Within r²SCAN+D3(BJ)-ATM, Al₆Si₅ (R3̄c) (biaxially strained by -2.4% in the (0001) plane, cell otherwise fixed) is found to have a calculated Eg (direct) of 1.110 eV.